Simulation summary

compound  space group  system  theory  remark  result
ordered In0.5Al0.5As0.5P0.5  P2221, No. 17  -  r²SCAN  -  calculated density 4.252 g/cm^3; ⟨dNN⟩ 2.456 Å; lattice parameter a 5.781 Å; cell parameter along the b axis 5.793 Å; lattice parameter c 5.778 Å; average of the 4 shortest interatomic distances from the P site 2.480 Å
MgTiIrRh  F-43m, No. 216  -  GGA-PBEsol  -  lowest zone-center optical phonon frequency (negative if imaginary) 182.7 cm^-1
ordered Ga0.4Al0.6As  C2, No. 5  -  PET-OMAD-S (machine-learned potential)  -  K0 66 GPa
scandium tantalate  P21/c, No. 14  -  GGA-PBEsol  -  formation energy from the elements -3.24 eV atom⁻¹
InGaAl4N3P3  Cm  +3% uniaxial strain along [100]  r2SCAN0+SOC  -  calculated minimum vertical band gap 1.857 eV; strain energy per atom 7.884 meV atom⁻¹; σ_uniaxial (tensile > 0) 5.439 GPa
CoPdNi4  Cmmm, No. 65  +1.5% equibiaxial strain in (001)  HISS  doubtful: the cell isn't fully relaxed  net magnetization 1.01 μB/atom
Pt4CuAgGa2  Cmmm, No. 65  -  PET-OMat-S (machine-learned potential)  -  Debye temperature from elastic constants 226.9 K
B2 nickel monoaluminide  -  +2% uniaxial deformation along [110], cell otherwise fixed  GGA-PBEsol  -  average DOS within approximately ±0.2 eV of the Fermi level 0.423 states/eV per atom; ⟨vF⟩ 6.901 10⁵ m/s; strain energy per atom 4.640 meV atom⁻¹; σ_uniaxial (tensile > 0) 6.118 GPa
Ti2Ru3  I4/mmm, No. 139  -  GGA-PBEsol  -  average DOS within approximately ±0.2 eV of the Fermi level 0.791 states/eV per atom; G_VRH 108.4 GPa; Young's modulus (Voigt–Reuss–Hill average) 283.3 GPa; second-order elastic constant C11 419.6 GPa; second-order elastic constant C12 156.4 GPa; second-order elastic constant C13 160.5 GPa
MgInGa4S8  F-43m, No. 216  -3% uniaxial deformation along [111], cell otherwise fixed  r²SCAN  without LO-TO splitting  highest Γ-point phonon frequency 399 cm^-1
Ti2V3S4Se6  P3m1  -  HSE  -  largest on-site spin moment 1.666 μ_B
RbSeO4  P-1, No. 2  -  GGA-PBEsol  -  calculated density 3.343 g/cm^3; ⟨dNN⟩ 1.803 Å; lattice parameter a 5.445 Å; cell parameter along the b axis 6.129 Å; lattice parameter c 7.377 Å; average of the 6 shortest interatomic distances from the Rb site 2.893 Å
Ru2AuAl3  Cmmm, No. 65  -  vdW-DF-C09  -  formation energy from the elements -0.60 eV atom⁻¹
SrGaP  P4/nmm  on the lattice of SrSnP  HSE  -  average DOS within approximately ±0.2 eV of the Fermi level 0.143 states/eV per atom
Rb4RuO4  C2/m, No. 12  +1.12% shear deformation between [100] and [010]  r²SCAN  without LO-TO splitting  highest Γ-point phonon frequency 691 cm^-1
ordered Hf1.5Zr0.5CN  P-6m2, No. 187  -  vdW-DF-cx  -  average DOS within approximately ±0.2 eV of the Fermi level 0.238 states/eV per atom